Computed values

At the optB88-vdW//rev-vdW-DF2 level, hydrogen loss from adsorbed CH3OH (CH3OH* → CH3O* + H*) on the Rh(211) slab carrying 1.7 preadsorbed C5H4Me groups per nm² (1.78 nm² surface supercell) (remark: not checked against measurements; the layer has a lower arrangement that the search missed) shows an energy change of the surface reaction, each species adsorbed on its own of -0.48 eV.
According to DFT (r2SCAN), the B_Ga-N_i complex in wurtzite GaN (charge +2, Cs symmetry, local vibrational mode: the 11th highest of 11, in a phonon gap) (remark: its lab check passed, but had no case like this) has a harmonic vibrational wavenumber of 400 cm⁻¹, a harmonic vibrational frequency with the defect's ¹⁴N replaced by ¹⁵N of 397 cm⁻¹ and a harmonic vibrational frequency with the defect's ¹¹B replaced by ¹⁰B of 401 cm⁻¹.
According to G0W0@r2SCAN + r2SCAN+rVV10 relaxation energies, Sn_S in stibnite Sb2S3 (space group Pnma) (substitutional on Wyckoff letter c (multiplicity 4), antimony coordination number 3, mean neighbour distance 2.75 Å) (remark: not converged with the cell's size; not checked against measurements) has an ε(2+/4+) − E_v of 0.85 eV and an ε(0/2+) − E_v of 0.89 eV.
According to hybrid DFT (HSE06), He_i in zircon (ZrSiO4) (lowest-energy structure on the migration pathway) (remark: not checked against measurements) has an algebraically smallest eigenvalue of P_ij, the elastic dipole tensor, in the 0 charge state (positive if the crystal expands) of 0.5 eV, an intermediate eigenvalue of the elastic dipole tensor in charge state 0 (positive for lattice expansion) of 2.3 eV and a highest principal component of the elastic dipole tensor, P_max (charge state 0, positive for expansion of the host) of 6.4 eV.
According to DD-PBE0 on HSE06 geometries, Mo_Si in 4H-SiC (4H polytype, charge 0, spin 1, on the quasi-cubic site of Si, about C3v symmetry, nucleus: Si with 4 C at 1.86 to 1.89 Å, 3.12 Å from the atom with the most spin, mean of 9 alike) has a Voronoi spin population of the atom of 0.019 electrons.
At the DFT (r2SCAN) level, one B atom captured by the Ta monovacancy in Ta2AlC (space group P63/mmc) (2 Al and 4 Ta around B, after a single Al atom has migrated from its regular site to one normally occupied by Ta) (remark: not checked against measurements; the lowest interstitial has a host atom off its site, which may take a high barrier to reach; in the undisturbed crystal it would dissolve less, bind to vacancies more strongly and perhaps move faster; a site further from the vacancy may bind it more) shows a binding energy of interstitial boron to the vacancy excluding ZPE (positive for attraction) of 0.02 eV and an E_bind(B_i–vacancy) incl. ZPE (attraction positive) of 0.10 eV.
At the r2SCAN+rVV10 with HSE06 band edges level, Ti_i in CdI2-type HfS2 (growth conditions chosen to minimise the dopant's formation energy, Ti chemical potential -1.56 eV referenced to the element) (remark: a lower state may be missing; not converged with the cell's size; the guest may have taken a host atom's site; not checked against measurements) shows a formation energy (charge +4, Fermi level at VBM) of -4.28 eV.
According to DFT (r2SCAN), the S_O-V_O complex in monoclinic HfO2 (first O site 3-coordinate by Hf, mean 2.08 Å, second O site 3-coordinate by Hf, mean 2.08 Å, spin-only moments 1 μB (charge +3) and 0 μB (charge +2), charge +2 in a higher-lying local minimum) (remark: it has rearranged away from the named sites; one charge is never the lowest (negative U); such values missed their lab check) has an effective vibrational energy ħΩ of the charge +3 state along the +3/+2 configuration coordinate of 27 meV, a ΔE_rel at q = +2, initial geometry q = +3 of 1.08 eV, a Huang–Rhys factor in charge state +2, starting from the geometry of charge state +3 of 30, an effective vibrational energy ħΩ of the charge +2 state along the +3/+2 configuration coordinate of 30 meV and an emission linewidth at 0 K for electron capture by the +3 charge state of 0.53 eV.
According to DFT (r2SCAN), polar orthorhombic (Pca21) HfO2 with Lu on 6.25% of the cation sites and compensating vacancies on 1.56% of the O sites ((111) film, -2% biaxial strain, one Hf30Lu2O63 SQS, lowest-barrier unconstrained switching path found, 32 f.u.) (remark: not checked against measurements) has an energy barrier to polarisation reversal, ΔE_b of 37.8 meV per formula unit.
At the r2SCAN+rVV10//rev-vdW-DF2 level, SiH2Cl2(a) → SiH2Cl(a) + Cl(a) on Si-terminated NbSi2(10-12) predosed to a coverage of 6.5 Br atoms/nm² (1.53 nm² surface supercell) (remark: the same calculation in rev-vdW-DF2 missed its lab check on clean surfaces' barriers; the surface itself rearranges; the layer rearranges into a higher form than its reference, and a lower one may exist; only an estimate, as no saddle converged; it binds differently on the clean surface) shows a ΔΔE_TS (covered − clean, each vs. gas phase) of 1.76 eV.
According to r2SCAN-D4//ωB97X-D3(BJ), the reactant complex of the gas-phase abstraction Nb(CH3O)5 + NH2 → Nb(CH3O)4(HCHO) + NH3 (doublet) (remark: not checked against measurements) has an enthalpy minus the summed enthalpies of the isolated reactants, all at 298 K of -58.0 kJ mol⁻¹.
At the harmonic transition-state theory on rev-vdW-DF2 level, HCOOH* dissociation into CHOH* + O* on the Ir(211) surface at an acac coverage of 1.6 nm⁻² (1.82 nm² cell, acac: acetylacetonate) (remark: this method missed its lab check on clean surfaces' barriers; the layer has a lower arrangement that the search missed; counts from the reactant's rearranged layer; the top may be too high, as its layer is in a higher form than the reactant's; the search may have missed a lower arrangement of the layer; any barrier to entering the layer is left out) shows a decadic logarithm of the reactive sticking coefficient at 300 °C in the absence of blocking by the layer of -2.4.
At the r2SCAN molecular dynamics level, one impact of a neutral 50 eV Ar atom on OCH3-functionalized α-cristobalite SiO2(101) at 4.9 nm⁻² (incident along the normal, on a line that passes 2.00 Å from H 1.9 Å above the top and 1.51 Å from H 0.6 Å above the top, slab at 0 K, at the moment of the greatest force on the projectile) (remark: one trajectory, not a mean) shows a force on the incident particle of 55.9 eV/Å, a d(projectile–nearest Si) of 1.47 Å and a projectile kinetic energy of 5.68 eV.
At the RPBE on rescaled rev-vdW-DF2 geometries level, inward migration of fluorine at the aluminum-terminated θ-CuAl2(001) surface (5.5 F/nm² (4/cell), weakest-bound adatom, surface → subsurface (≤ 2.15 Å deep), most stable site of each, rest on the surface) (remark: not checked against measurements; the saddle leads to a state with another adatom moved) shows an overall energy barrier without zero-point correction of 1.95 eV.
At the HISS level, V_Hf in ordered Hf0.5Zr0.5O2 (space group Pc) (total spin moment of 0 μB in the -2 charge state and 1 μB in the -3 charge state, with a metastable structure in the -3 charge state) (remark: a lower electronic state was found; one charge is never the lowest (negative U); one vibration describes it poorly; such values missed their lab check) shows a Huang–Rhys factor in charge state -2, starting from the geometry of charge state -3 of 38, an effective vibrational energy ħΩ of the charge -2 state along the -2/-3 configuration coordinate of 96 meV and an effective vibrational energy ħΩ of the charge -3 state along the -2/-3 configuration coordinate of 52 meV.
At the r2SCAN+rVV10 level, Pd_i in rock salt PbSe (space group Fm-3m) shows a palladium Bader net charge at a total defect charge of 0 of -0.14 e.